a thermal average over PBEsol's bands (fitted to HSE06's) gives LiHoS2 [Fd-3m] an electrons' conductivity mass on HSE06's bands of 0.460 mₑ.
the bands' velocities (r2SCAN, with PBEsol's spin-orbit correction) predicts that Y4Sb3Te5 [P-42m] has a plasma energy in r2SCAN, with any correction for spin-orbit coupling of 4.15 eV.
DFT (r2SCAN) gives HfRe2B [Cmcm] a density of 16.95 g/cm³, an energy above competing phases of 99 meV/atom, a cohesive energy of 7.41 eV/atom and a states at Fermi level of 0.62 per eV per atom.
DFT (r2SCAN) gives ScNi2B2C [I4/mmm] a logarithmic mean energy of the phonons that couple in r2SCAN of 22.3 meV, a London penetration depth without defects in r2SCAN of 65 nm, a coherence length without defects in r2SCAN of 8 nm, a spread of the superconducting gap over the Fermi surface in r2SCAN of 66 %, a product of λ and the phonons' mean square energy in r2SCAN of 1602 meV² and a depairing current density without defects of 287 MA/cm².
r2SCAN+rVV10 predicts that the (211) facet of Ho4Sb3 [I-43d] has a surface energy of 1.26 J/m2.
DFT (r2SCAN) gives the (100) facet of Y7ZrW4N16 [Pm] a surface energy of 1.24 J/m2.
DFT (r2SCAN) predicts that InGeAsS [R3m] has a shear modulus of 16 GPa and a Young's modulus of 39 GPa.
GW (G0W0 from r2SCAN) gives BeB2CN4 [I-42m] a calculated band gap of 6.33 eV.
hybrid DFT (HSE06) gives Hf3TiO2N4 [Ibca] a calculated least direct gap of 2.76 eV, a calculated band gap with spin-orbit coupling of 2.66 eV, a density of 9.23 g/cm³ and an energy above competing phases of 98 meV/atom.
r2SCAN, for the best-conducting or the mean polarisation predicts that Hf4C3N [Pm-3m] has a photon energy at which transitions between bands give an ε2 of 1 for the best-conducting or the mean polarisation of 0.36 eV.
r2SCAN+rVV10 predicts that Tl2ReO3F3 [P3m1] has a volume of 15.7 Å³/atom.
r2SCAN+U gives the (12-30) facet of NiCr2O7 [P63/m] a surface energy of 0.37 J/m2.